DFT results

## OH-terminated amorphous InGaZnO4 (6.9 OH nm⁻²), surface O atom (bonded to Zn and Ga, and to B of the adsorbate; 0.5 Å below the adsorbate-free surface's top heavy atom) beside intact adsorbed BF3, coverage 0.86 per nm²
r²SCAN+rVV10 results
remark: one small patch, and a learned potential made the glass; the surface is metastable, as it has a lower form; partly dissociated, with a bond stretched by over 18%; a bond of the surface opens
bonded O–Zn distance: 1.91 angstrom
bonded O–Ga distance: 1.96 angstrom
length of the O-B bond to the adsorbed species: 1.42 angstrom